Computed values

* single In atom on suspended single-layer 1T-PtS2 with one V_S in the top face: RPBE on r2SCAN+rVV10 geometries (remark: not checked against measurements) energy barrier for penetration through the sheet from above, measured from the landing site 2.55 eV, crossing barrier from the lower face to the upper face, with the landed adatom as initial state 2.31 eV
* single Au atom on suspended single-layer 1T-HfSe2 with one V_Se in the top face: rev-vdW-DF2 on r2SCAN+rVV10 geometries (remark: not checked against measurements) energy barrier for penetration through the sheet from above, measured from the landing site 3.44 eV, crossing barrier from the lower face to the upper face, with the landed adatom as initial state 0.70 eV
* one Pd atom on free-standing monolayer 1H-WSe2 with a vacancy of one W and three of its Se neighbours (cut from the upper face): rev-vdW-DF2 on r2SCAN+rVV10 geometries (remark: not checked against measurements; leaving the opening costs more) energy barrier for penetration through the sheet from above, measured from the landing site 0.51 eV, crossing barrier from the lower face to the upper face, with the landed adatom as initial state 0.00 eV, Eb for penetration through the sheet, from the most stable site 0.64 eV
* single Ga atom on suspended single-layer 1T-HfSe2 with one V_Se in the top face: HSE06+rVV10 on r2SCAN+rVV10 geometries (remark: not checked against measurements; assumes that the spin changes freely) energy barrier for penetration through the sheet from above, measured from the landing site 2.03 eV, crossing barrier from the lower face to the upper face, with the landed adatom as initial state 1.69 eV
* single Na atom on suspended single-layer 1T-ZrS2 with one V_S in the top face: RPBE on r2SCAN+rVV10 geometries (remark: not checked against measurements; a trap on the path costs more to leave) energy barrier for penetration through the sheet from above, measured from the landing site 2.62 eV, crossing barrier from the lower face to the upper face, with the landed adatom as initial state 2.96 eV
* one In atom on free-standing monolayer 1H-MoS2 with one Mo vacancy: r2SCAN+rVV10 (remark: not checked against measurements; a trap on the path costs more to leave; leaving the opening costs more) ΔE‡ for passage through the sheet, relative to the landing site 0.01 eV
* one Re atom on free-standing pristine monolayer 1H-WS2: RPBE on r2SCAN+rVV10 geometries (remark: not checked against measurements; a trap on the path costs more to leave; assumes that the spin changes freely) ΔE‡ for passage through the sheet, relative to the landing site 2.61 eV
* one Cr atom on free-standing monolayer 1H-MoS2 with one S vacancy in the upper face: HSE06+rVV10 on r2SCAN+rVV10 geometries (remark: not checked against measurements; assumes that the spin changes freely) energy barrier for penetration through the sheet from above, measured from the landing site 4.47 eV, crossing barrier from the lower face to the upper face, with the landed adatom as initial state 3.45 eV
* one Ru atom on free-standing monolayer 1H-MoSe2 with two Se vacancies, one in each face and as close as they can be: r2SCAN+rVV10 (remark: not checked against measurements; leaving the opening costs more) ΔE‡ for passage through the sheet, relative to the landing site 1.35 eV
* one W atom on free-standing monolayer 1H-MoS2 with a vacancy of one Mo and all its six S neighbours: RPBE on r2SCAN+rVV10 geometries (remark: not checked against measurements; the empty opening is metastable; a trap on the path costs more to leave; assumes that the spin changes freely; leaving the opening costs more) ΔE‡ for passage through the sheet, relative to the landing site 0.40 eV
* Bi adatom on free-standing 1H-MoTe2 monolayer with a Mo monovacancy: rev-vdW-DF2 on r2SCAN+rVV10 geometries (remark: not checked against measurements; a trap on the path costs more to leave; leaving the opening costs more) ΔE‡ for passage through the sheet, relative to the landing site 1.22 eV
* free-standing h-BN monolayer with one B vacancy and one W adatom, at 2% biaxial tensile strain: r2SCAN+rVV10 (remark: not checked against measurements; assumes that the spin changes freely; leaving the opening costs more) ΔE‡ for passage through the sheet, relative to the landing site 1.13 eV
* single Pt atom on freestanding pristine monolayer GaS: HSE06+rVV10 on r2SCAN+rVV10 geometries (remark: not checked against measurements; a trap on the path costs more to leave) ΔE‡ for passage through the sheet, relative to the landing site 0.99 eV
* one K atom on free-standing monolayer 1H-MoS2 with Re in place of one Mo: RPBE on r2SCAN+rVV10 geometries (remark: not checked against measurements) ΔE‡ for passage through the sheet, relative to the landing site 10.58 eV
* Pt/1H-NbS2 monolayer with one upper-face S monovacancy (one Pt atom, no substrate): rev-vdW-DF2 (remark: not checked against measurements; from below, a trap on the path costs more to leave) energy barrier for penetration through the sheet from above, measured from the landing site 2.26 eV, crossing barrier from the lower face to the upper face, with the landed adatom as initial state 0.99 eV
* single Sb atom on free-standing ML 1T-ZrS2 with a top-bottom S vacancy pair at the shortest possible separation: RPBE on r2SCAN+rVV10 geometries (remark: not checked against measurements; may not be converged; the empty opening is metastable; leaving the opening costs more) ΔE‡ for passage through the sheet, relative to the landing site 1.61 eV
* one Pd atom on free-standing monolayer 1H-MoSe2 with two neighbouring empty Se columns: RPBE on r2SCAN+rVV10 geometries (remark: not checked against measurements; leaving the opening costs more) ΔE‡ for passage through the sheet, relative to the landing site 0.33 eV
* Ru adatom on free-standing graphene with a 21.8° tilt grain boundary of pentagon-heptagon pairs: HSE06+rVV10 on r2SCAN+rVV10 geometries (remark: not checked against measurements) ΔE‡ for passage through the sheet, relative to the landing site 5.61 eV
* Co adatom on free-standing graphene with a 21.8° tilt grain boundary of pentagon-heptagon pairs: RPBE on r2SCAN+rVV10 geometries (remark: not checked against measurements; assumes that the spin changes freely) ΔE‡ for passage through the sheet, relative to the landing site 3.48 eV
* one Fe atom on free-standing graphene with a divacancy whose 4 rim atoms are replaced by O: HSE06+rVV10 on r2SCAN+rVV10 geometries (remark: not checked against measurements; a lower path may be missing; a trap on the path costs more to leave; assumes that the spin changes freely) ΔE‡ for passage through the sheet, relative to the landing site 1.61 eV
* one Pd atom on free-standing monolayer 1T-ZrS2 with one S vacancy in the upper face: RPBE on r2SCAN+rVV10 geometries (remark: not checked against measurements) energy barrier for penetration through the sheet from above, measured from the landing site 1.96 eV, crossing barrier from the lower face to the upper face, with the landed adatom as initial state 1.52 eV
* one Mg atom on free-standing monolayer 1H-MoSe2 with one Se vacancy in the upper face: rev-vdW-DF2 on r2SCAN+rVV10 geometries (remark: not checked against measurements; assumes that the spin changes freely) energy barrier for penetration through the sheet from above, measured from the landing site 4.22 eV, crossing barrier from the lower face to the upper face, with the landed adatom as initial state 3.11 eV
* single Ru atom on freestanding pristine monolayer 1T-PtS2: rev-vdW-DF2 on r2SCAN+rVV10 geometries (remark: not checked against measurements; may not be converged; a trap on the path costs more to leave; assumes that the spin changes freely) ΔE‡ for passage through the sheet, relative to the landing site 1.01 eV
* Ga adatom on a free-standing GaS monolayer containing a single top-layer S vacancy: RPBE on r2SCAN+rVV10 geometries (remark: not checked against measurements) energy barrier for penetration through the sheet from above, measured from the landing site 2.45 eV, crossing barrier from the lower face to the upper face, with the landed adatom as initial state 2.37 eV, Eb for penetration through the sheet, from the most stable site 1.98 eV